Computed values

NiY2Ge6 (space group #38)
functional: r²SCAN+SOC
density of electronic states g(E) within roughly 0.2 eV on either side of the Fermi level: 0.239 states/eV per atom

VRh3 (space group P63/mmc), (0001) surface, 12.8 Å film
functional: vdW-DF-cx
density of electronic states g(E) within roughly 0.2 eV on either side of the Fermi level: 1.069 states/eV per atom

Ag3Au2La3 (space group #189), (10-10) surface plane, 12.9 Å thick
functional: r²SCAN+SOC
work function Φ: 2.95 eV

RhCoPt2 (space group R-3m), (11-20) surface, 8.1 Å film
functional: DFT (r2SCAN)
total magnetic moment per atom: 1.09 μB/atom

SrBiF5 (space group C2/c)
functional: hybrid DFT (HSE06)
shortest interatomic contact: 2.340 angstrom

MoW3SSe7 (space group #8), neutral molybdenum-on-tungsten antisite (Mo_{W}) (next to 6 Se), 24-atom simulation cell, with respect to the elemental phases
functional: r²SCAN+D3(BJ)
E_f: -0.41 eV

Ag3Ti2 (space group #129), (1 0 0) surface plane, 6.7 Å thick
functional: DFT (PBEsol)
work function Φ: 3.86 eV

Co4CaAs2 (space group #136), (1 0 0) surface plane, 14.4 Å thick
functional: hybrid DFT (HSE06)
remark: doubtful: it includes the strain energy of another functional's geometry
surface energy γ: 0.94 J m-2

Al8RhIr2 (space group #71), (0 0 1) surface plane, 17.1 Å thick
functional: HSE12s
calculated bandgap: 0.00 eV

SnAl2ZnO6 (space group #146), neutral aluminum vacancy (V_{Al}) (site 1 of 2), 40-atom simulation cell, with respect to the elemental phases
functional: DFT (r2SCAN)
E_f: 12.22 eV

AgNCO (space group P21/m), H substituting for O, 1 in 8
functional: rVV10
total spin magnetic moment of the cell: 1 μB
max. atomic spin moment m_s: 0.119 μB

NiZrGe (space group #62), (1 0 0) surface plane, 9.8 Å thick
functional: DFT (LDA)
work function Φ: 4.63 eV